First-principles data

a Ta vacancy in a stack of monoclinic HfO2(001) between TaN(001) electrodes (in the electrode's outer plane at interface 1, at a site bonded to 4 N + 1 O, 7.5×10¹³ per cm²) was studied in r²SCAN (remark: one site in one model; includes another atom's leaving its site; includes a wider rearrangement of the stack; not checked against measurements), where its formation energy at the electrode's Fermi level (against bcc Ta) equals -0.50 eV.
Within r²SCAN, the 180° domain wall on (31-40) in wurtzite MgS (an IDB* with a kink every 3½ cells, whose step moves those kinks) (remark: not checked against measurements) is found to have an E_DW of 92.6 mJ/m², a ΔE‡ for a one-step displacement of the whole domain wall, per wall area of 50.2 mJ/m² and a polarization change from one side of the DW to the other of 108.9 μC cm⁻².
N interstitial at the 1/2⟨111⟩ edge dislocation in cubic molybdenum [Im-3m] (1/2⟨111⟩(110) slip system, dislocation line along ⟨112⟩, one defect every 7.7 Å along the dislocation) was studied in GGA-PBEsol, where its N nearest-neighbour distance at the dislocation core equals 2.03 Å, its q_Löwdin(N) at the dislocation core equals -0.65 e, its separation between the most favourable binding site and the centre of the dislocation core equals 1.5 Å and its excess Voronoi volume of its most stable site in the clean dislocation core equals 5.1 %.
The band of the antisymmetric Si-H stretch of SiH2 bonded to Ge and Si (one mode per cell) at the reacting site before the step SiH2* → SiH* + H* (bridging neighbouring atoms of two dimers in one row (Si and Ge)) on otherwise clean Si(001)-(2×1) surface (cell covering 2.4 square nanometres) was studied in GGA-PBEsol, where its mean length of the bonds involved in the stretch equals 1.506 Å.
Within r²SCAN, an O atom (bonded to 2 In and 1 Ga; to 3 In and 1 Ga without the defect; 3.45 Å from the defect) at an O vacancy holding one H (charge +1; as H on metal; the missing O was bonded to 1 In and 2 Zn; nearest metals Zn at 2.0 Å, Zn at 2.2 Å, In at 2.5 Å, Zn at 3.0 Å and In at 3.1 Å) in amorphous In-Ga-Zn-O (In:Ga:Zn = 2:1:3) (remark: such values missed their lab check; a learned potential made the glass) is found to have an oxygen-17 quadrupolar coupling C_Q of -3.15 MHz and a quadrupolar asymmetry parameter η_Q of 0.76.
A potassium interstitial in rutile titanium dioxide [P42/mnm] was studied in DD-RSH-CAM (remark: a lower state may be missing; a further charge may be stable; this method missed its lab check), where its highest stable defect charge state equals 1 e and its lowest stable net charge equals 0.00 e.
Within r²SCAN, cleavage through a sheet of Ni on Cu sites in the (111) plane of Cu [Fm-3m] (4.52 Ni per nm² or 1 per 4 primitive cells of the plane, neutral cell, cut between atomic planes 2.06 Å apart, with Ni on the relaxed surface after cleaving) is found to have a work function φ (of the face with Ni) of 4.9 eV.
The reaction [C4H9S]* + Hf(NMe2)4 → NMe2* + [C4H9S]Hf(NMe2)3 (Hf(NMe2)4 = tetrakis(dimethylamido)hafnium) at a full inhibitor layer of butanethiol (bound by BuSH → C4H9S* + ½ H2; 5.4 per nm²) on Pt(111) (clean surface) (cell footprint 1.67 nm², gas pressure set to 10 Pa) was studied in transition-state theory on rev-vdW-DF2//r2SCAN+rVV10 (remark: not checked against measurements; a surface atom is drawn up, over an unknown barrier; an inhibitor lifts off the surface, over an unknown barrier; from a constrained structure, not a true saddle; the final products' energy is unknown; with estimated vibrations), where its lg(r_net / s⁻¹) per site, competing pathways excluded, T = 150 °C equals -44.6, its lg(r_net / s⁻¹) per site, competing pathways excluded, T = 250 °C equals -37.3 and its lg(r_net / s⁻¹) per site, competing pathways excluded, T = 350 °C equals -32.2.